{"compound": "Al3YN4", "space_group": "Cm, monoclinic", "system": "point defect Se_i", "method": "r2SCAN", "volume occupied by a single inserted Se atom [Å³]": 29.7, "change in total magnetic moment of the cell on adding one Se atom [Bohr magnetons]": 0.00}
{"compound": "HfTa2N", "space_group": "P4/nmm", "system": "interstitial Se", "method": "r2SCAN", "remark": "with one N atom pushed out of its site", "volume occupied by a single inserted Se atom [Å³]": 20.0}
{"compound": "Zr5O2N", "space_group": "C2/c, monoclinic", "system": "point defect Se_i", "method": "r2SCAN", "volume occupied by a single inserted Se atom [Å³]": 25.0, "change in total magnetic moment of the cell on adding one Se atom [Bohr magnetons]": 0.00}
{"compound": "MnGeN2 (manganese germanium nitride)", "space_group": "Pna21, orthorhombic", "system": "point defect Se_i", "method": "r2SCAN", "volume occupied by a single inserted Se atom [Å³]": 22.8, "change in total magnetic moment of the cell on adding one Se atom [Bohr magnetons]": 0.00}
{"compound": "TiHf2N3", "space_group": "I4/mmm, tetragonal", "system": "point defect Se_i", "method": "r2SCAN", "volume occupied by a single inserted Se atom [Å³]": 25.6, "change in total magnetic moment of the cell on adding one Se atom [Bohr magnetons]": 0.00}
{"compound": "ZrHfN2", "space_group": "R-3m, rhombohedral", "system": "point defect Se_i", "method": "r2SCAN", "remark": "with one N atom pushed out of its site", "volume occupied by a single inserted Se atom [Å³]": 28.4}
{"compound": "A15 Nb3Si", "system": "point defect Se_i", "method": "r2SCAN", "volume occupied by a single inserted Se atom [Å³]": 24.3, "change in total magnetic moment of the cell on adding one Se atom [Bohr magnetons]": 0.00}
{"compound": "Zr4AlN3", "space_group": "P63/mmc, hexagonal", "system": "point defect Se_i", "method": "r2SCAN", "volume occupied by a single inserted Se atom [Å³]": 7.9, "change in total magnetic moment of the cell on adding one Se atom [Bohr magnetons]": 0.00}
{"compound": "Y4Si3", "space_group": "I-43d, cubic", "system": "point defect Se_i", "method": "r2SCAN", "remark": "with one Si atom pushed out of its site", "volume occupied by a single inserted Se atom [Å³]": 18.8}
{"compound": "monoclinic dysprosia", "space_group": "C2/m, monoclinic", "system": "point defect Se_i", "method": "r2SCAN", "remark": "4f moments left out", "volume occupied by a single inserted Se atom [Å³]": 23.1, "change in total magnetic moment of the cell on adding one Se atom [Bohr magnetons]": 0.00}